First-principles data

According to optB88-vdW//rev-vdW-DF2, the reaction ScHCp2* + H* → ScCp2* + H2* on Al/Sc-terminated Al3Sc(111) (remark: this method puts whole depositions too far uphill) has a ΔE of reaction with adsorbates at infinite separation of 0.57 eV.
According to rev-vdW-DF2//r²SCAN+rVV10, the etch step (*N)2(*NH)GeF + HCl(g) → (*N)2GeClF···*NH2 (HCl adding across the Ge-N back bond (to *NH); Ge in place of the reacting Si atom) on β-Si3N4(0001) with 6.0 NH2 and 6.0 NH per nm² (1.50 nm² cell) (remark: not checked against measurements) has a product energy minus the sum of the isolated reactant energies of -0.10 eV.
According to optB88-vdW//rev-vdW-DF2, the SiHCl2_ads → SiCl2_ads + H_ads step on the Ru/Si-terminated surface of CsCl-type RuSi(110) (remark: not checked against measurements) has a ΔE of reaction with adsorbates at infinite separation of 0.14 eV.
According to rev-vdW-DF2, the reaction Al(CH3)I* → AlI* + CH3* on Al-terminated Al3Ta(110) (remark: this method puts whole depositions too far uphill; the surface itself rearranges) has a ΔE of reaction with adsorbates at infinite separation of 0.59 eV.
At the optB88-vdW//rev-vdW-DF2 level, the reaction CH3N(CH2)CH3* → CH3N(CH)CH3* + H* on Rh(111) (remark: not checked against measurements) shows a ΔE of reaction with adsorbates at infinite separation of -0.08 eV.
According to rev-vdW-DF2//r²SCAN+rVV10, the etch step F2(g) → F (on a further Si and a further Si) + F (on a further Si), with the surface's Si-Si parted (the first reaction of F2 near the Si-Ge back bond of (*Ge)(*Si)(*SiH)SiH; Ge in place of one of the site's Si neighbours) on Si(100)-(2×1):H with one H on each dimer atom (1.18 nm² cell) (remark: not checked against measurements) has a reaction energy with the separated reactants as the zero of energy of -5.42 eV.
At the rev-vdW-DF2 level, *BHOH → *BOH + *H over Ru(0001) (remark: not checked against measurements; a bond is so stretched that an adsorbate may be little more than its pieces) shows a ΔE of reaction with adsorbates at infinite separation of -0.18 eV.
According to r²SCAN+rVV10, the reaction O-H* + WF6 → O-WF5* + HF on TiN(111) ending in a complete oxygen layer at the would-be nitrogen sites, with every third O atom bonded to H (0.93 nm² cell) (remark: not checked against measurements) has a ΔE, separated reactants → adsorbed products of -0.47 eV, a ΔE_rxn (separated reactants → separated products) of -0.19 eV and a by-product desorption energy of 0.29 eV.
According to RPBE//rev-vdW-DF2, the reaction Me-amd* + NH3* → HMe-amd* + NH2* on Cu(111) (HMe-amd: N,N'-dimethylacetamidine, Me-amd: N,N'-dimethylacetamidinate) (remark: not checked against measurements) has a ΔE of reaction with adsorbates at infinite separation of 0.45 eV.
According to r²SCAN+rVV10//rev-vdW-DF2, the surface reaction CCC_ads → C2_ads + C_ads at the Si-terminated (10-12) surface of NbSi2 (remark: not checked against measurements; the surface itself rearranges) has a ΔE of reaction with adsorbates at infinite separation of 0.91 eV.
According to optB88-vdW//r²SCAN+rVV10, the reaction [CH3S]* + MoCl5 → Cl* + [CH3S]MoCl4 at a full inhibitor layer of methanethiol (bound by MeSH → CH3S* + ½ H2; 8.1 per nm²), less one molecule per cell, on bare tungsten(110) (1.48 nm² cell) (remark: not checked against measurements; the reference layer relaxed to a lower form) has a ΔE_rxn (separated reactants → separated products) of -0.37 eV.
At the rev-vdW-DF2//r²SCAN+rVV10 level, the reaction OH* + PhCOOH → C7H5O2* + H2O (PhCOOH = benzoic acid) on SiOCH, modeled as methylated amorphous SiO2 with 2.8 Si-CH3 and 1.4 OH per nm² (1.45 nm² cell) (remark: not checked against measurements; one patch of a glass that a learned potential made; the slab may have a lower form) shows a ΔE, separated reactants → adsorbed products of -0.47 eV, a ΔE_rxn (separated reactants → separated products) of 0.00 eV and a by-product desorption energy of 0.47 eV.
According to RPBE//r²SCAN+rVV10, the etch step HBr(g) → Br (on 2 Zn) + H (on 1 O) (HBr splitting its H-Br bond, starting over Ga and O) on uncovered amorphous InGaZnO4 surface (1.16 nm² cell) (remark: not checked against measurements; one patch of a glass that a learned potential made) has a reaction energy with the separated reactants as the zero of energy of -1.98 eV.
According to optB88-vdW//r²SCAN+rVV10, the reaction O-H* + Hf(NMe2)4 → O-Hf(NMe2)3* + HNMe2 (Hf(NMe2)4 = tetrakis(dimethylamido)hafnium) at a full inhibitor layer of butanethiol (bound by BuSH + OH* → C4H9S* + H2O; 3.0 per nm²), less one molecule per cell, on hydroxylated monoclinic ZrO2 (-111) surface with a bridging OH density of 4.5 nm⁻² (1.33 nm² cell) (remark: not checked against measurements) has a ΔE, separated reactants → adsorbed products of -1.27 eV.
According to r²SCAN on r²SCAN+rVV10 geometries, the reaction C=C + H2O → C(OH)-CH of one molecule with one C=C bond in C96H54 model of a-C:H at 36 at% H (at one 1.34 Å bond picked for a low transition state, with the attacked C bonded to 3 C, and the double bond's other C to 1 H and 2 C at angles of 116° and 128° to the bond) (remark: the same calculation in r2SCAN+rVV10 missed its lab check on reaction energies; the glass is a bond-switching model) has a net reaction energy E_rxn (reference: molecule in vacuum and empty glass matrix, negative values favorable) of -0.35 eV.
According to optB88-vdW//rev-vdW-DF2, loss of one F atom from adsorbed SiF2CH3 to the surface, forming SiFCH3* and F*, on Si-terminated TaSi2(10-12) (remark: not checked against measurements) has a ΔE of reaction with adsorbates at infinite separation of 0.34 eV.
At the rev-vdW-DF2//r²SCAN+rVV10 level, the reaction O-H* + MoF6 → O-MoF5* + HF on Cu2O(100) with 5.6 bridging OH per nm² (a model of copper's native oxide) (1.43 nm² cell) (remark: not checked against measurements; a structure isn't fully relaxed) shows a ΔE_rxn (separated reactants → separated products) of -1.03 eV and a by-product desorption energy of 0.51 eV.
According to r²SCAN+rVV10, the reaction SnH3* + H* → SnH2* + H2(g) (elimination from an adsorbed fragment; the group's H leaves with the other site's H) at the two atoms of one dimer (Ge-SnH3 and Ge-H) on otherwise hydrogen-covered, 2×1-reconstructed (001) surface of silicon (2.36 nm² cell) (remark: not checked against measurements) has a reaction energy (to the separated products, at the best site found) of 0.84 eV.
According to rev-vdW-DF2, the reaction Al(N(CH3)2)(CH3)* → Al(N(CH3)2)* + CH3* on Mo(321) (remark: this method puts whole depositions too far uphill) has a ΔE of reaction with adsorbates at infinite separation of -0.71 eV.
According to RPBE//r²SCAN+rVV10, the reaction Ru(tmm)(CO)3 → C7H5O3Ru* + H* (by C-H scission; Ru(tmm)(CO)3 = tricarbonyl(trimethylenemethane)ruthenium) on bare cobalt(0001) (0.84 nm² cell) (remark: not checked against measurements) has a ΔE, separated reactants → adsorbed products of 0.08 eV.
According to rev-vdW-DF2, *AlHF → *AlF + *H over Ir(111) (remark: this method puts whole depositions too far uphill; a bond is so stretched that an adsorbate may be little more than its pieces) has a ΔE of reaction with adsorbates at infinite separation of 0.08 eV.
According to rev-vdW-DF2, the reaction SiN(C(CH3)(NCH3))(CH3)* → Me-amd* + Si* on Si-terminated MnP-type RhSi(011) (axes b < a < c) (Me-amd: N,N'-dimethylacetamidinate) (remark: not checked against measurements) has a ΔE of reaction with adsorbates at infinite separation of 0.13 eV.
According to RPBE//r²SCAN+rVV10, the etch step *TaOF2 + *F → TaOF3(g) (the Ta is an adatom, and takes F from the terrace) on Ta(110) with 0.8×10¹⁴ cm⁻² F adsorbed on the terrace (1.23 nm² cell) (remark: not checked against measurements; its electronic state is in doubt) has a ΔE_rxn including desorption of the products of 1.90 eV, a reaction energy excluding product desorption of 0.32 eV and an E_des of the gaseous product of 1.58 eV.
At the r²SCAN+rVV10//rev-vdW-DF2 level, the transfer of one CH3N(CH3)CH2CHN(CH3)CH3 ligand from adsorbed Co(CH3N(CH3)CH2CHN(CH3)CH3)Cl2 onto the Al/Co-terminated CoAl(110) surface to leave adsorbed CoCl2 (remark: this method puts whole depositions too far uphill; the energy of spin polarization is rev-vdW-DF2's; the slab's lower magnetic state isn't used) shows a ΔE of reaction with adsorbates at infinite separation of -0.21 eV.
According to RPBE//rev-vdW-DF2, loss of one H atom from adsorbed CH2CHCH to the surface, forming CHCHCH* and H*, on Si-terminated CoSi2(111) (remark: not checked against measurements) has a ΔE of reaction with adsorbates at infinite separation of 0.08 eV.
According to RPBE//rev-vdW-DF2, Ta(NH2)Cl2* → TaCl2* + NH2* on TaN(10-11) (ε phase, N-term.) (remark: this method puts whole depositions too far uphill) has a ΔE of reaction with adsorbates at infinite separation of -0.33 eV.
At the rev-vdW-DF2 level, the dissociation of adsorbed B2 to 2 adsorbed B atoms on the Si termination of IrSi(011) (cell with b < a < c) (remark: not checked against measurements) shows a ΔE of reaction with adsorbates at infinite separation of 0.93 eV.
According to rev-vdW-DF2, the surface reaction SiClI2* → SiI2* + Cl* on the Si-terminated PtSi(011) surface (axes b < a < c) (remark: not checked against measurements; a bond is so stretched that an adsorbate may be little more than its pieces) has a ΔE of reaction with adsorbates at infinite separation of -0.16 eV.
At the r²SCAN+rVV10//rev-vdW-DF2 level, the reaction AlH(CH3)Cl* → AlH(CH3)* + Cl* on Al-terminated RuAl(100) (remark: this method puts whole depositions too far uphill) shows a ΔE of reaction with adsorbates at infinite separation of 0.73 eV.
According to r²SCAN+rVV10//rev-vdW-DF2, SiHCH3* → SiCH3* + H* on Si-terminated TiSi(210) (b < c < a) (remark: not checked against measurements) has a ΔE of reaction with adsorbates at infinite separation of 0.44 eV.
At the rev-vdW-DF2//r²SCAN+rVV10 level, the reaction O-H* + SiPh(OMe)3 → O-SiPh(OMe)2* + MeOH (SiPh(OMe)3 = trimethoxy(phenyl)silane) on amorphous Al2O3 with 7.2 OH per nm² (2.22 nm² cell) (remark: not checked against measurements; one patch of a glass that a learned potential made; the slab has a lower form) shows a ΔE, separated reactants → adsorbed products of -1.44 eV, a ΔE_rxn (separated reactants → separated products) of -0.66 eV and a by-product desorption energy of 0.79 eV.
At the rev-vdW-DF2 level, the dissociation of SiFN(CH3)2* into SiN(CH3)2* and F* on Si-terminated hexagonal MoSi2(10-11) (remark: not checked against measurements) shows a ΔE of reaction with adsorbates at infinite separation of 0.16 eV.